Relaxed structures from a DFT study of Sr on Ga's site in Ga3AlP4 (P-43m)

They can include metastable forms and reference structures, such as a clean host or a free molecule. Learned potentials proposed many of the starting structures, and made any amorphous part.

A periodic cell (Al6Ga17P24Sr, charge -1), relaxed in r2SCAN:
48
Lattice="-5.4595 -5.4595 5.4595 -5.4595 5.4595 5.4595 -5.4595 0 -10.9189" pbc="T T T"
P -9.583 -1.418 -6.788
P -7.02 1.103 -6.615
Ga -8.146 -2.779 -5.473
Al -5.474 -0.079 -5.402
Ga -8.235 2.679 -5.441
P -9.381 -4.329 -4.282
P -4.083 1.341 -4.102
P -9.582 1.351 -4.062
P -6.827 -1.418 -4.032
Ga -5.465 -2.719 -2.656
Sr -10.933 -2.62 -2.701
Ga -2.73 -0.016 -2.732
Ga -8.119 0.057 -2.709
Ga -10.919 2.721 -2.728
P -12.254 1.35 -1.394
P -6.755 1.421 -1.37
P -9.55 4.081 -1.365
P -4.093 -1.353 -1.338
P -9.28 -1.092 -1.079
Al -5.456 0.007 0.011
Ga -8.187 2.723 -0.005
Ga -8.128 -2.725 0.065
Al -10.892 0.067 0.066
P -12.253 -1.413 1.323
P -6.821 4.106 1.338
P -6.788 -1.352 1.422
P -9.561 1.434 1.429
P -4.077 1.352 1.355
Ga -10.888 -2.719 2.683
Ga -13.602 -0.069 2.705
Ga -2.778 -0.076 2.747
Ga -8.184 0.027 2.728
Ga -5.446 2.744 2.658
Ga -5.485 -2.726 2.775
P -9.582 -1.348 4.036
P -6.808 1.435 4.028
P -4.081 4.048 4.034
P -6.832 -4.123 4.096
P -12.295 1.35 4.103
Ga -8.242 -2.726 5.389
Al -10.919 0.005 5.447
Al -5.477 0.065 5.391
Al -5.44 5.385 5.406
Ga -8.186 2.722 5.46
P -7.079 -1.104 6.537
P -9.614 1.416 6.825
P -6.825 4.078 6.823
Ga -8.246 0.054 8.159

A periodic cell (Al6Ga17P24Sr, charge +1, atomic moments summing to 1.1 μB), relaxed in r2SCAN with forces of up to 0.11 eV/Å left:
48
Lattice="-5.4595 -5.4595 5.4595 -5.4595 5.4595 5.4595 -5.4595 0 -10.9189" pbc="T T T"
Ga -8.188 -0.067 -8.17
P -9.549 -1.428 -6.801
P -6.897 1.224 -6.751
Ga -8.173 -2.82 -5.453
Al -5.477 -0.06 -5.452
Ga -8.203 2.639 -5.464
Al -10.899 5.404 -5.464
P -9.489 -4.22 -4.16
P -6.822 -1.429 -4.077
P -9.58 1.315 -4.06
P -4.099 1.311 -4.089
P -12.279 4.057 -4.094
Ga -8.066 0.057 -2.751
Ga -5.463 -2.72 -2.67
Sr -10.929 -2.225 -2.714
Ga -2.727 -0.039 -2.731
Ga -10.917 2.714 -2.729
P -12.254 1.311 -1.399
P -6.753 1.404 -1.351
P -9.554 4.06 -1.367
P -4.087 -1.372 -1.345
P -9.122 -1.006 -0.917
Al -5.442 -0.016 0.011
Ga -8.185 2.723 -0.011
Ga -8.096 -2.847 0.093
Al -10.943 0.074 0.125
P -12.286 -1.424 1.338
P -6.827 4.085 1.347
P -6.791 -1.365 1.409
P -4.089 1.324 1.385
P -9.536 1.417 1.425
Ga -10.896 -2.735 2.681
Ga -13.649 -0.058 2.707
Ga -8.186 -0.005 2.728
Ga -5.448 2.741 2.674
Ga -5.478 -2.738 2.774
P -9.583 -1.364 4.048
P -6.834 1.413 4.037
P -6.816 -4.149 4.087
P -12.283 1.323 4.076
P -4.089 4.035 4.08
Al -5.425 0.068 5.337
Ga -8.278 -2.847 5.362
Al -10.932 -0.019 5.449
Ga -8.189 2.722 5.467
P -7.247 -1.01 6.375
P -9.62 1.404 6.808
Ga -8.306 0.059 8.204

A periodic cell (Al6Ga17P24Sr, atomic moments summing to 0.5 μB), relaxed in r2SCAN with forces of up to 0.20 eV/Å left:
48
Lattice="-5.4595 -5.4595 5.4595 -5.4595 5.4595 5.4595 -5.4595 0 -10.9189" pbc="T T T"
P -6.896 1.264 -6.792
Ga -8.144 -2.754 -5.561
Ga -8.21 2.68 -5.512
Al -5.544 -0.034 -5.448
P -9.28 -4.497 -4.495
P -6.879 -1.408 -4.056
P -4.117 1.332 -4.109
P -9.574 1.355 -4.119
Ga -10.903 2.735 -2.781
Sr -10.309 -2.686 -2.695
Ga -5.485 -2.702 -2.674
Ga -2.746 -0.018 -2.744
Ga -8.123 0.12 -2.742
P -12.257 1.356 -1.455
P -6.882 -4.096 -1.38
P -4.114 -1.353 -1.352
P -6.774 1.438 -1.362
P -9.591 4.092 -1.369
P -9.184 -0.906 -0.907
Al -5.47 0.006 0
Ga -8.221 2.74 -0.005
Ga -8.129 -2.741 0.111
Al -11.002 0.109 0.093
P -12.258 -1.441 1.336
P -4.087 1.341 1.331
P -6.845 4.089 1.345
P -6.784 -1.351 1.43
P -9.585 1.433 1.427
Ga -10.861 -2.717 2.715
Ga -13.615 -0.112 2.704
Ga -8.204 0.022 2.737
Ga -2.754 -0.029 2.729
Ga -5.463 2.693 2.653
Ga -5.448 -2.752 2.759
P -4.107 4.024 4.001
P -6.856 -4.104 4.069
P -4.12 -1.382 4.104
P -9.565 -1.34 4.08
P -6.836 1.401 4.054
Al -5.533 5.337 5.331
Ga -8.202 -2.714 5.44
Al -10.957 -0.003 5.445
Al -5.524 0.014 5.425
Ga -8.213 2.715 5.448
P -6.896 -1.308 6.737
P -9.599 1.371 6.801
P -6.852 4.07 6.805
Ga -8.224 -0.013 8.127

A periodic cell (Al6Ga17P24Sr, charge +1, atomic moments summing to 1.1 μB), relaxed in r2SCAN with forces of up to 0.13 eV/Å left:
48
Lattice="-5.4595 -5.4595 5.4595 -5.4595 5.4595 5.4595 -5.4595 0 -10.9189" pbc="T T T"
P -6.798 -1.338 -9.575
P -7.174 0.97 -6.444
Al -10.873 -5.422 -5.474
Ga -8.207 -2.743 -5.432
Al -5.379 -0.069 -5.384
Ga -8.279 2.766 -5.377
P -9.561 -4.086 -4.103
P -6.821 -1.383 -4.064
P -9.597 1.385 -4.032
Ga -2.722 0.019 -2.753
Ga -5.451 -2.696 -2.675
Ga -8.105 0.071 -2.737
Ga -10.951 2.772 -2.699
Sr -11.402 -2.478 -2.496
P -6.831 -4.069 -1.381
P -4.081 -1.312 -1.368
P -12.288 1.388 -1.37
P -6.76 1.442 -1.378
P -9.531 4.115 -1.389
P -9.32 -1.114 -1.163
Ga -8.129 -2.704 0.026
Al -5.436 0.046 -0.012
Al -10.889 0.109 0.046
Ga -8.163 2.766 -0.031
P -12.273 -1.331 1.319
P -6.812 4.146 1.325
P -9.531 -4.057 1.355
P -6.797 -1.294 1.375
P -4.068 1.411 1.356
P -9.536 1.469 1.383
Ga -10.914 -2.682 2.669
Ga -5.516 -2.693 2.724
Ga -2.793 -0.079 2.682
Ga -13.658 0.041 2.683
Ga -8.18 0.068 2.697
Ga -5.453 2.797 2.665
P -9.587 -1.298 4.005
P -6.817 1.464 4.032
P -6.822 -4.09 4.07
P -4.131 -1.404 4.092
Ga -8.259 -2.73 5.326
Al -10.92 0.043 5.42
Al -5.399 0.12 5.35
Ga -8.176 2.785 5.44
P -7.165 -0.964 6.399
P -9.612 1.47 6.78
Ga -8.275 0.15 8.162
P -9.528 -1.346 9.506

A periodic cell (Al6Ga17P24Sr, atomic moments summing to 0.5 μB), relaxed in r2SCAN with forces of up to 0.22 eV/Å left:
48
Lattice="-5.4595 -5.4595 5.4595 -5.4595 5.4595 5.4595 -5.4595 0 -10.9189" pbc="T T T"
P -7.214 0.941 -6.508
Ga -8.22 -2.793 -5.446
Al -5.479 -0.128 -5.391
Ga -8.303 2.701 -5.422
P -9.527 -4.212 -4.161
P -4.113 1.346 -4.125
P -6.836 -1.459 -4.034
P -9.631 1.348 -4.048
Ga -8.095 0.088 -2.793
Ga -2.752 -0.035 -2.745
Ga -10.968 2.719 -2.693
Ga -5.467 -2.747 -2.637
Sr -10.9 -2.702 -2.133
P -12.311 1.339 -1.372
P -6.761 1.421 -1.378
P -9.559 4.072 -1.373
P -4.106 -1.366 -1.339
P -9.131 -0.929 -0.983
Al -5.463 0.002 0.005
Ga -8.186 2.726 -0.006
Ga -8.094 -2.754 0.076
Al -10.932 0.112 0.084
P -12.26 -1.418 1.308
P -6.773 -1.371 1.426
P -9.544 1.42 1.433
P -4.109 1.354 1.362
P -6.827 4.079 1.361
Ga -10.879 -2.708 2.704
Ga -13.65 -0.053 2.665
Ga -2.857 -0.134 2.69
Ga -8.179 -0.002 2.742
Ga -5.47 2.709 2.718
Ga -5.49 -2.799 2.776
P -6.872 -4.149 4.093
P -4.17 -1.459 4.125
P -9.554 -1.363 4.075
P -12.309 1.315 4.095
P -6.825 1.373 4.083
P -4.113 4.069 4.064
Ga -8.204 -2.738 5.442
Al -5.473 5.415 5.444
Al -10.928 -0.026 5.456
Al -5.509 -0.022 5.451
Ga -8.2 2.704 5.459
P -6.912 -1.324 6.748
P -9.599 1.368 6.814
P -6.846 4.059 6.825
Ga -8.226 -0.006 8.136

A periodic cell (Al6Ga17P24Sr, charge -1), relaxed in r2SCAN with forces of up to 0.18 eV/Å left:
48
Lattice="-5.4595 -5.4595 5.4595 -5.4595 5.4595 5.4595 -5.4595 0 -10.9189" pbc="T T T"
P -7.12 1.012 -6.531
Ga -8.17 -2.787 -5.462
Al -5.478 -0.116 -5.388
Ga -8.279 2.679 -5.421
P -9.424 -4.299 -4.25
P -9.62 1.342 -4.05
P -4.09 1.322 -4.11
P -6.822 -1.454 -4.02
Ga -8.138 0.03 -2.725
Ga -2.744 -0.034 -2.732
Ga -10.945 2.698 -2.707
Sr -11.07 -2.733 -2.609
P -12.283 1.331 -1.383
P -6.77 1.393 -1.377
P -9.559 4.074 -1.372
P -4.107 -1.382 -1.344
P -9.323 -1.145 -1.142
Ga -8.148 -2.733 0.043
Al -10.891 0.041 0.047
Al -5.465 -0.012 0.005
Ga -8.195 2.707 -0.018
P -12.264 -1.431 1.317
P -6.84 4.087 1.334
P -6.803 -1.376 1.408
P -4.094 1.337 1.357
P -9.562 1.403 1.415
Ga -10.904 -2.748 2.676
Ga -13.618 -0.072 2.687
Ga -2.822 -0.114 2.744
Ga -8.195 -0.006 2.723
Ga -5.476 2.717 2.665
Ga -5.51 -2.763 2.768
Ga -10.933 2.689 2.803
P -9.597 -1.376 4.034
P -6.829 1.406 4.035
P -4.11 4.033 4.032
P -6.853 -4.145 4.101
P -4.16 -1.454 4.122
P -12.31 1.318 4.109
Ga -8.253 -2.737 5.393
Al -10.93 -0.019 5.446
Al -5.495 0.035 5.4
Al -5.448 5.384 5.422
Ga -8.193 2.714 5.463
P -7.068 -1.145 6.562
P -9.624 1.397 6.821
P -6.833 4.069 6.835
Ga -8.26 0.035 8.151

A periodic cell (Al6Ga17P24Sr, atomic moments summing to 0.6 μB), relaxed in r2SCAN with forces of up to 0.18 eV/Å left:
48
Lattice="-5.4595 -5.4595 5.4595 -5.4595 5.4595 5.4595 -5.4595 0 -10.9189" pbc="T T T"
P -9.565 -1.417 -6.806
P -6.931 1.202 -6.751
Ga -8.187 -2.819 -5.47
Al -5.501 -0.066 -5.46
Ga -8.237 2.636 -5.484
P -9.51 -4.213 -4.174
P -6.831 -1.432 -4.071
P -9.598 1.31 -4.078
P -4.113 1.314 -4.105
Ga -8.078 0.072 -2.76
Ga -5.466 -2.712 -2.66
Ga -2.731 -0.032 -2.742
Ga -10.926 2.709 -2.736
Sr -10.817 -2.255 -2.545
P -12.27 1.311 -1.411
P -6.752 1.416 -1.367
P -9.56 4.065 -1.376
P -4.09 -1.362 -1.343
P -9.059 -0.935 -0.856
Al -5.449 -0.005 0.013
Ga -8.188 2.729 -0.018
Ga -8.085 -2.83 0.106
Al -10.944 0.098 0.119
P -12.294 -1.424 1.309
P -6.828 4.097 1.329
P -6.78 -1.361 1.426
P -4.089 1.34 1.36
P -9.543 1.432 1.43
Ga -10.898 -2.711 2.667
Ga -13.66 -0.054 2.677
Ga -2.754 -0.072 2.73
Ga -8.179 0.009 2.741
Ga -5.453 2.742 2.664
Ga -5.469 -2.749 2.776
P -9.589 -1.366 4.026
P -6.813 1.418 4.034
P -6.839 -4.139 4.081
P -12.293 1.324 4.072
P -4.102 4.054 4.058
Ga -8.265 -2.782 5.367
Al -10.92 -0.015 5.435
Al -5.498 0.016 5.377
Al -5.457 5.407 5.438
Ga -8.189 2.705 5.458
P -7.09 -1.189 6.528
P -9.614 1.394 6.809
P -6.83 4.056 6.814
Ga -8.267 0.009 8.134

A periodic cell (Al12Ga35P48Sr, charge -1), relaxed in r2SCAN:
96
Lattice="5.4595 10.9189 5.4595 5.4595 5.4595 -10.9189 -5.4595 10.9189 -5.4595" pbc="T T T"
P 1.362 15.02 -12.288
Ga 2.723 13.645 -10.926
Al -0.027 16.314 -10.865
Ga 2.781 19.113 -10.873
P 3.866 9.778 -9.796
P 1.328 12.318 -9.572
P 4.09 15.006 -9.557
P 1.361 17.735 -9.561
P 6.814 17.727 -9.555
P -1.381 14.971 -9.506
P 4.131 20.469 -9.52
Sr 5.469 8.219 -8.154
Ga -2.71 10.917 -8.196
Ga 2.681 10.962 -8.216
Ga 0.002 13.64 -8.193
Ga 5.459 13.633 -8.193
Ga 2.728 16.371 -8.191
Ga 5.462 19.099 -8.187
Ga 2.729 21.835 -8.189
Ga 8.183 21.833 -8.188
Ga 5.459 24.564 -8.188
P -1.311 12.265 -6.856
P 6.792 20.464 -6.857
P 1.38 9.537 -6.835
P 4.095 12.273 -6.825
P 1.369 15.001 -6.83
P 6.824 15 -6.828
P 4.102 17.726 -6.828
P 1.363 20.461 -6.832
P 4.093 23.199 -6.821
P 3.874 6.579 -6.602
P 7.08 9.819 -6.565
Al 0.015 10.895 -5.473
Ga -2.682 13.606 -5.506
Ga 2.732 13.637 -5.46
Ga 8.196 13.642 -5.454
Al 0 16.35 -5.467
Al 5.458 16.357 -5.456
Ga 2.736 19.094 -5.473
Ga 8.142 19.105 -5.504
Al 5.459 21.828 -5.466
Ga 2.723 24.556 -5.45
Al -0.012 5.452 -5.437
Ga 2.681 8.146 -5.412
Al 5.484 10.975 -5.398
P -3.897 12.056 -4.315
P -1.324 9.519 -4.115
P 4.095 9.544 -4.108
P 1.365 12.268 -4.1
P -1.37 15.001 -4.097
P 4.089 15.001 -4.087
P 9.554 15.013 -4.094
P 1.372 17.717 -4.125
P 6.819 17.724 -4.099
P 4.098 20.459 -4.106
P 1.323 6.811 -4.045
P 6.816 12.336 -4.036
Ga -2.682 10.867 -2.756
Ga 0.044 19.102 -2.764
Ga 2.719 5.445 -2.724
Ga -0.011 8.188 -2.73
Ga 5.453 8.177 -2.736
Ga 2.727 10.898 -2.732
Ga -0.001 13.636 -2.735
Ga 5.426 13.641 -2.683
Ga 8.129 16.311 -2.709
Ga -2.664 16.429 -2.715
Ga 2.726 16.368 -2.731
Ga 5.464 19.096 -2.733
P 1.363 4.081 -1.353
P 4.096 6.808 -1.363
P -1.376 6.862 -1.399
P 1.36 9.546 -1.368
P -1.363 12.273 -1.367
P 4.072 12.256 -1.351
P 1.362 15.002 -1.366
P 4.099 17.726 -1.369
P -1.304 17.79 -1.372
P 1.392 20.436 -1.42
P 6.769 14.976 -1.336
Al -0.024 5.501 -0.052
Al 0.023 21.771 -0.058
Ga 2.729 8.18 -0.004
Al -0.003 10.904 -0.004
Al 5.458 10.9 -0.002
Ga 2.719 13.634 0.009
Al 0.003 16.373 -0.002
Ga 2.737 19.096 -0.008
P 1.367 6.813 1.359
P 4.097 9.541 1.36
P 6.817 12.266 1.364
P 4.084 14.998 1.374
P 1.363 17.742 1.36
Ga 2.731 10.907 2.727
Ga 5.461 13.636 2.738
P 4.094 12.268 4.096

A periodic cell (Al12Ga35P48Sr, charge +1, atomic moments summing to 1.1 μB), relaxed in r2SCAN:
96
Lattice="5.4595 10.9189 5.4595 5.4595 5.4595 -10.9189 -5.4595 10.9189 -5.4595" pbc="T T T"
P 1.364 15.009 -12.286
P 1.778 20.834 -11.866
Ga 2.721 13.657 -10.921
Al -0.03 16.34 -10.912
Ga 2.822 19.016 -10.829
P 3.679 9.923 -9.981
P 1.302 12.332 -9.579
P 4.095 14.999 -9.554
P 6.818 12.253 -9.545
P -1.379 14.994 -9.535
P 1.353 17.709 -9.548
P 4.137 20.478 -9.511
Sr 5.439 8.677 -8.178
Ga -2.721 10.917 -8.196
Ga 2.607 10.993 -8.167
Ga 5.46 13.642 -8.189
Ga -0.024 13.666 -8.177
Ga 2.73 16.356 -8.181
Ga 0.007 19.095 -8.182
Ga 5.459 19.06 -8.189
Ga 2.731 21.832 -8.169
Ga 5.459 24.563 -8.19
P 6.781 20.475 -6.871
P 1.363 9.52 -6.82
P 4.108 12.249 -6.831
P -1.327 12.262 -6.848
P 1.374 14.99 -6.821
P 6.821 15 -6.828
P 4.094 17.719 -6.821
P 1.365 20.462 -6.824
P 4.094 23.204 -6.821
P 4 6.715 -6.733
Ga 8.098 19.014 -5.554
Al 0.002 10.898 -5.462
Ga -2.703 13.578 -5.479
Ga 2.727 13.622 -5.452
Ga 8.198 13.658 -5.458
Al 5.448 16.348 -5.459
Al 0.009 16.353 -5.465
Ga 2.732 19.092 -5.467
Al 5.437 21.823 -5.465
Ga 2.704 8.122 -5.431
Al 5.44 10.985 -5.333
P -4.015 12.19 -4.177
P 1.329 6.803 -4.062
P -1.35 9.533 -4.103
P 4.082 9.524 -4.089
P 1.362 12.26 -4.094
P -1.358 14.984 -4.103
P 4.085 14.993 -4.094
P 9.555 15.012 -4.095
P 1.368 17.723 -4.114
P 6.808 17.711 -4.091
P 4.088 20.46 -4.101
P 6.84 12.337 -4.036
Ga -2.723 10.889 -2.752
Ga 0.045 19.122 -2.765
Ga 2.728 5.447 -2.727
Ga 0.008 8.203 -2.746
Ga 2.723 10.898 -2.722
Ga 0.012 13.633 -2.724
Ga 5.426 13.657 -2.685
Ga 8.174 16.339 -2.707
Ga -2.606 16.444 -2.749
Ga 2.727 16.37 -2.735
Ga 5.447 19.094 -2.739
P 1.379 4.058 -1.371
P 4.104 6.801 -1.366
P -1.39 6.86 -1.405
P 1.37 9.529 -1.356
P -1.347 12.248 -1.371
P 4.082 12.259 -1.357
P 1.369 15.002 -1.368
P 6.797 14.996 -1.35
P 4.094 17.729 -1.369
P -1.294 17.797 -1.352
P 1.381 20.459 -1.392
Al 0.038 5.525 -0.121
Ga 2.743 8.161 -0.003
Al 0.013 10.891 0.004
Al 5.459 10.905 -0.002
Ga 2.723 13.631 0.001
Ga 8.181 13.641 0.006
Al 0.022 16.365 -0.001
Al 5.448 16.369 0.008
Ga 2.735 19.102 -0.011
Al 0.032 21.803 -0.007
P 4.095 9.537 1.354
P 1.367 12.261 1.362
P 6.818 12.272 1.362
P 4.084 14.999 1.36
P 1.364 17.745 1.357
Ga 2.734 10.893 2.721
Ga 5.451 13.636 2.72
Ga 2.723 16.37 2.708
P 4.106 12.25 4.086

A periodic cell (Al12Ga35P48Sr, atomic moments summing to 0.6 μB), relaxed in r2SCAN:
96
Lattice="5.4595 10.9189 5.4595 5.4595 5.4595 -10.9189 -5.4595 10.9189 -5.4595" pbc="T T T"
Ga 2.732 10.918 -13.641
P 1.353 15.02 -12.285
P 4.068 17.761 -12.295
Ga 2.743 8.209 -10.898
Al 0.009 10.916 -10.923
Al 5.409 10.919 -10.922
Ga 2.734 13.647 -10.93
Al -0.055 16.364 -10.908
Al 5.437 16.382 -10.918
Ga 2.807 19.119 -10.802
P 4.06 9.599 -9.589
P 1.377 12.288 -9.575
P 6.809 12.288 -9.563
P 4.083 15.018 -9.554
P 1.349 17.742 -9.558
P 6.807 17.741 -9.558
P -1.363 14.992 -9.525
P 4.162 20.491 -9.482
Ga 2.715 5.464 -8.156
Ga 0 8.188 -8.186
Ga -2.709 10.923 -8.208
Ga 2.731 10.913 -8.214
Ga 0.044 13.648 -8.223
Ga 5.458 13.655 -8.186
Ga 2.727 16.384 -8.184
Ga 2.729 21.853 -8.172
Ga 5.455 24.567 -8.192
Sr 6.073 8.184 -8.14
Ga 5.497 19.102 -8.144
P -1.286 12.272 -6.885
P 4.031 6.766 -6.76
P 1.371 9.553 -6.829
P 4.081 12.296 -6.832
P 1.363 15.015 -6.825
P 6.819 15.018 -6.824
P 4.104 17.735 -6.819
P 9.539 17.743 -6.836
P 1.367 20.473 -6.824
P 6.839 20.472 -6.814
P 4.098 23.211 -6.812
P 7.18 9.999 -6.384
Ga -2.66 13.634 -5.569
Ga 2.716 8.159 -5.458
Al 0.02 10.912 -5.465
Ga 2.729 13.654 -5.456
Al -0.022 16.356 -5.468
Ga 2.736 19.101 -5.468
Ga 2.729 2.735 -5.45
Al -0.008 5.462 -5.438
Ga 8.18 13.656 -5.45
Al 5.466 16.379 -5.443
Al 5.394 11.027 -5.347
P -3.777 11.886 -4.499
P 1.361 6.812 -4.076
P -1.296 9.496 -4.112
P 4.073 9.546 -4.087
P 1.362 12.287 -4.094
P -1.403 15.002 -4.077
P 4.096 15.013 -4.088
P 9.537 15.015 -4.085
P 1.366 17.712 -4.133
P 6.827 17.748 -4.09
P 4.101 20.467 -4.108
P 6.812 12.351 -4.023
Ga 0.044 19.11 -2.788
Ga 2.73 5.449 -2.725
Ga 0.029 8.164 -2.719
Ga 5.457 8.193 -2.725
Ga -2.659 10.817 -2.743
Ga 2.723 10.919 -2.72
Ga 0.005 13.652 -2.729
Ga 5.441 13.684 -2.668
Ga 2.728 16.374 -2.737
P 1.352 4.093 -1.364
P -1.36 6.842 -1.381
P 4.089 6.824 -1.361
P 1.352 9.566 -1.358
P 4.082 12.28 -1.351
P 1.363 15.017 -1.362
P 4.096 17.729 -1.37
P -1.289 17.816 -1.355
P 1.394 20.434 -1.431
P 6.811 15.023 -1.335
Ga 2.723 8.194 -0.003
Al 5.459 10.916 -0.001
Ga 2.722 13.644 0.009
Al 0.017 16.386 0.009
Ga 2.739 19.097 -0.011
P 4.093 9.554 1.356
P 6.825 12.28 1.36
P 4.086 15.009 1.371
P 1.374 17.752 1.368
Ga 2.8 5.58 2.738
Ga 2.722 10.915 2.72
Ga 5.459 13.638 2.726
Al 5.405 10.814 5.353

A periodic cell (Al12Ga35P48Sr, charge -1), relaxed in r2SCAN:
96
Lattice="5.4595 10.9189 5.4595 5.4595 5.4595 -10.9189 -5.4595 10.9189 -5.4595" pbc="T T T"
Ga -0.002 13.648 -13.645
P 1.363 15.018 -12.285
Ga 2.715 13.641 -10.916
Al 5.453 16.363 -10.92
Ga 2.776 19.116 -10.877
Al -0.027 16.295 -10.849
P 3.878 9.763 -9.785
P 1.318 12.313 -9.565
P 4.087 15.004 -9.554
P 1.356 17.736 -9.563
P 6.81 17.727 -9.552
P 6.818 23.202 -9.557
P -1.384 14.956 -9.491
P 4.124 20.468 -9.52
Ga -2.717 10.913 -8.19
Ga 2.683 10.958 -8.22
Ga -0.006 13.629 -8.174
Ga 5.456 13.632 -8.192
Ga 2.721 16.369 -8.193
Ga 8.187 16.365 -8.189
Ga 5.454 19.095 -8.185
Ga 2.727 21.834 -8.186
Ga 8.177 21.831 -8.186
Sr 5.39 8.161 -8.1
P 6.785 20.462 -6.855
P 1.378 9.535 -6.833
P -1.32 12.254 -6.841
P 4.092 12.27 -6.824
P 1.366 15 -6.826
P 6.82 14.999 -6.825
P 4.096 17.721 -6.826
P 9.548 17.725 -6.821
P 1.358 20.459 -6.833
P 4.092 23.2 -6.821
P 7.058 9.793 -6.596
P 3.816 6.517 -6.543
Al 0.011 10.887 -5.466
Ga -2.69 13.608 -5.497
Ga 2.729 13.635 -5.457
Ga 8.191 13.639 -5.454
Al -0.001 16.351 -5.462
Al 5.455 16.355 -5.453
Ga 2.733 19.095 -5.472
Ga 8.139 19.107 -5.504
Al 5.452 21.825 -5.463
Ga 2.659 8.143 -5.396
Al 5.487 10.967 -5.406
Ga 2.719 24.551 -5.447
P -3.921 12.083 -4.289
P -1.333 9.517 -4.108
P 4.092 9.54 -4.112
P 1.361 12.264 -4.1
P -1.37 14.999 -4.095
P 4.087 14.997 -4.085
P 9.55 15.012 -4.093
P 1.373 17.718 -4.121
P 6.817 17.725 -4.096
P 4.093 20.457 -4.1
P 1.302 6.808 -4.032
P 6.812 12.328 -4.038
Ga -2.689 10.873 -2.756
Ga 0.037 19.099 -2.76
Ga 2.713 5.442 -2.721
Ga -0.027 8.184 -2.714
Ga 5.445 8.172 -2.734
Ga 2.72 10.89 -2.733
Ga -0.003 13.632 -2.734
Ga 5.415 13.626 -2.682
Ga 8.113 16.295 -2.711
Ga -2.67 16.424 -2.716
Ga 2.723 16.364 -2.728
Ga 5.46 19.094 -2.728
P 1.359 4.078 -1.35
P 4.09 6.806 -1.359
P -1.388 6.854 -1.387
P 1.354 9.543 -1.364
P -1.366 12.272 -1.364
P 1.358 15 -1.363
P 4.094 17.726 -1.367
P -1.31 17.784 -1.369
P 1.384 20.436 -1.412
P 4.061 12.245 -1.349
P 6.756 14.961 -1.336
Al -0.024 5.495 -0.045
Ga 2.724 8.18 0
Al 5.455 10.896 0
Ga 2.716 13.632 0.01
Al 0 16.37 0.001
Al 5.441 16.366 0.022
Ga 2.733 19.096 -0.005
Al 0.022 21.778 -0.049
P 1.365 6.812 1.361
P 4.094 9.539 1.364
P 6.812 12.262 1.368
P 4.079 14.995 1.377
Ga 5.457 13.633 2.741

A periodic cell (Al6Ga17P24Sr, charge +1, atomic moments summing to 1.1 μB), relaxed in r2SCAN with forces of up to 0.19 eV/Å left:
48
Lattice="-5.4595 -5.4595 5.4595 -5.4595 5.4595 5.4595 -5.4595 0 -10.9189" pbc="T T T"
P -9.562 -1.446 -6.814
P -9.532 4.062 -6.827
P -7.043 1.062 -6.589
Ga -8.186 -2.798 -5.429
Al -5.432 -0.096 -5.404
Ga -8.243 2.67 -5.409
Al -10.883 5.442 -5.441
P -9.537 -4.137 -4.097
P -4.089 1.333 -4.088
P -12.268 4.066 -4.097
P -6.8 -1.445 -4.048
P -9.595 1.331 -4.029
Ga -8.065 0.052 -2.763
Ga -2.723 -0.037 -2.734
Ga -10.939 2.727 -2.697
Ga -5.447 -2.738 -2.646
Sr -11.179 -2.337 -2.468
P -12.268 1.325 -1.37
P -6.747 1.403 -1.355
P -9.54 4.062 -1.363
P -4.074 -1.368 -1.34
P -9.151 -1.029 -0.989
Al -5.432 -0.008 0.011
Ga -8.164 2.725 -0.01
Ga -8.093 -2.815 0.081
Al -10.91 0.087 0.112
P -12.276 -1.4 1.335
P -6.779 -1.36 1.405
P -4.076 1.347 1.377
P -9.518 1.422 1.425
P -6.809 4.087 1.355
Ga -10.895 -2.722 2.689
Ga -2.766 -0.098 2.714
Ga -13.662 -0.028 2.702
Ga -8.164 0.004 2.729
Ga -5.435 2.746 2.696
Ga -5.489 -2.753 2.768
P -9.569 -1.355 4.042
P -6.821 -4.151 4.09
P -12.279 1.318 4.092
P -6.808 1.407 4.051
Ga -8.252 -2.811 5.362
Al -5.399 0.053 5.362
Al -10.914 -0.02 5.453
Ga -8.17 2.721 5.463
P -7.168 -1.039 6.422
P -9.604 1.408 6.807
Ga -8.284 0.07 8.188
